Y6N3S2O [C2/m]; r²SCAN (remark: without LO-TO splitting); highest zone-center phonon: 441 cm-1
TiClI<sub>3</sub> [P6<sub>3</sub>mc], P = 1.5 GPa; optB88-vdW (remark: without LO-TO splitting); highest zone-center phonon: 454 cm-1
Ga<sub>3</sub>AlP<sub>2</sub>As<sub>2</sub> [R3m], +3% (11-20) biaxial strain; r²SCAN (remark: without LO-TO splitting); highest zone-center phonon: 408 cm-1
SrZnGa [P6<sub>3</sub>/mmc]; r²SCAN (remark: without LO-TO splitting); highest zone-center phonon: 178 cm-1
TiWPtAl3 [Amm2], -1% uniaxial strain along [010]; PET-MAD-S 1.6 (machine-learned potential) (remark: without LO-TO splitting); highest zone-center phonon: 384 cm-1
Cs2MgPbS4 [I-42m]; PBEsol+D3 (remark: without LO-TO splitting); highest zone-center phonon: 333 cm-1
SrYInSnO<sub>6</sub> [R3]; r²SCAN (remark: without LO-TO splitting); highest zone-center phonon: 640 cm-1
LaNiP [I4<sub>1</sub>md]; GGA-PBEsol (remark: without LO-TO splitting); highest zone-center phonon: 325 cm-1
Cu<sub>3</sub>Ga<sub>3</sub>SiSe<sub>8</sub> [P-4]; PET-OMAD-S (machine-learned potential) (remark: without LO-TO splitting); highest zone-center phonon: 409 cm-1
Rb2YGaBr6 [R-3], on the lattice of Rb2ScGaBr6; PET-OMAD-S (machine-learned potential) (remark: without LO-TO splitting); highest zone-center phonon: 195 cm-1
ScTiFe<sub>4</sub> [F-43m]; SevenNet-0 (machine-learned potential) (remark: without LO-TO splitting); highest zone-center phonon: 350 cm-1
RhPt<sub>2</sub>Zn [Cmmm], -3% (001) biaxial strain; GGA-PBEsol (remark: without LO-TO splitting); highest zone-center phonon: 256 cm-1
Na2RhO2F [P-3m1]; SevenNet-0 (machine-learned potential) (remark: without LO-TO splitting); highest zone-center phonon: 424 cm-1
TiBiS<sub>2</sub> [P-6m2]; GGA-PBEsol (remark: without LO-TO splitting); highest zone-center phonon: 412 cm-1
CsRbH<sub>4</sub>N<sub>2</sub> [Pm]; r²SCAN (remark: without LO-TO splitting); highest zone-center phonon: 3442 cm-1
PbSnS<sub>3</sub> [C2/m], in the BaSnS<sub>3</sub> lattice; GGA-PBEsol (remark: without LO-TO splitting); highest zone-center phonon: 342 cm-1